[HSE06-D3(BJ)//r²SCAN+rVV10 with a ωB97M-V cluster correction] otherwise H-covered Ge(001)-2×1, reaction F* + H* → HF(g) (recombinative desorption) at facing atoms of two dimer rows (Ge-F and Ge-H), 2.56 nm² cell (remark: r2SCAN+rVV10 missed its lab check on barriers; a state with two lone dangling bonds may have a lower, spin-polarized form): E_act = 2.47 eV, reverse barrier from the adsorbed products = 0.62 eV, effective energy barrier including the desorption step (largest climb from any state to any later state) = 2.47 eV
[rev-vdW-DF2//r²SCAN+rVV10] non-crystalline SiO2 bearing 4.1 fluorine atoms per nm², etch step (*O)SiF3 + HCl(g) → *OH + SiClF3(g) (HCl breaking the last Si-O back bond; once the site has reacted with 2 HF), reaction site: Si, initial bonds to F: 1.56, 1.57 and 1.57 Å, to O: 1.60 Å, bond broken: 1.60 Å, cell area: 1.45 nm² (remark: r2SCAN+rVV10 missed its lab check on barriers; one patch of a glass that a learned potential made; one site of one small amorphous model; the surface is metastable, as it has a lower form): E_act (adsorbed reactants → TS) = 1.34 eV, relative TS energy (separated reactants = 0) = 1.13 eV, reverse barrier from the adsorbed products = 1.00 eV, overall E_a (max. rise from any state to a later one, incl. desorption) = 1.34 eV